sulfur atom replacing aluminum at the Σ3 [1-10](111) symmetric tilt grain boundary in RhAl of CsCl type, one solute atom per 0.61 nm² / RPBE (remark: not checked against measurements) / segregation energy at the most stable site, relative to a substitutional site in bulk RhAl (negative = favorable segregation) -1.76 eV